Calculated properties

Al on Si's site next to interstitial Cr in diamond cubic Si (Fd-3m) (charge 0, spin 5/2, about C3v symmetry, nucleus: Si with 4 Si at 2.32 to 2.41 Å and 1 Cr at 2.50 Å, 2.5 Å from the atom with the most spin, mean of 3 alike) was studied in HSE06 (remark: the isotropic part lacks core polarization), where its isotropic hyperfine constant a(²⁹Si) equals 9.09 MHz and its anisotropic ²⁹Si hyperfine constant b (A∥ = a + 2b) equals 0.59 MHz. Within PBEsol on HSE06 geometries, P on C's site next to interstitial H in 4H-SiC (P63mc) (4H polytype, charge +1, spin 1/2, on the hexagonal site of C, about Cs symmetry, nucleus: Si with 3 C at 1.85 Å and 1 P at 2.15 Å, 2.48 Å from the atom with the most spin, mean of 2 alike) (remark: this charge is never the stable one; the isotropic part lacks core polarization) is found to have an isotropic hyperfine constant a(²⁹Si) of -23.8 MHz and an anisotropic ²⁹Si hyperfine constant b (A∥ = a + 2b) of -2.72 MHz.